Compound, Space group, System, experimental value, Theory, Result
Ca2O6TaZr, P4/mmm, -, -, PBEsol, E_f -3.03 eV/atom
Ga6In2Se5Te3, P3m1, -, -, HSE06@PBE, calculated Eg (direct) 1.061 eV
CGe3Si4, Pm, +1.2% uniaxial deformation along [001], -, PBE, cell length a 6.490 angstrom; lattice parameter b 3.761 angstrom; lattice constant c 12.51 angstrom; density 3.723 g/cc; mean nearest-neighbor separation 2.214 angstrom; minimum distance from C to its nearest neighbors 1.937 angstrom
face-centered cubic nickel, -, -, saturation moment per atom 0.6 μB (fcc), rSCAN, net magnetization 0.72 Bohr magnetons per atom